{"formula": "tetragonal InAl3", "sg": "I4/mmm", "case": "+2% biaxial strain in the (001) plane", "xc": "DFT-LDA", "electronic density of states near the Fermi level (within about 0.2 eV) [states/eV per atom]": 0.407, "average Fermi velocity [10⁵ m/s]": 13.55}
{"formula": "hexagonal ZrCl3", "sg": "P6_3/mcm", "case": "-1% biaxial strain in the (11-20) plane", "xc": "PBE+D3(BJ)", "remark": "doubtful", "electronic density of states near the Fermi level (within about 0.2 eV) [states/eV per atom]": 0.378}